[r2SCAN+rVV10] single Cu adatom at an Ru-substituted B-type step of Cu(111), with every second edge atom replaced by Ru (remark: the added element's arrangement is assumed): total-energy difference, adatom at the base of the step minus adatom on the terrace = -0.863 eV
[RPBE] lone iridium adatom at an A step on Ir(111) whose edge has aluminum in every second site (remark: the adatom is metastable, as it's lower once it enters or rearranges the surface; the added element's arrangement is assumed): total-energy difference, adatom at the base of the step minus adatom on the terrace = -1.517 eV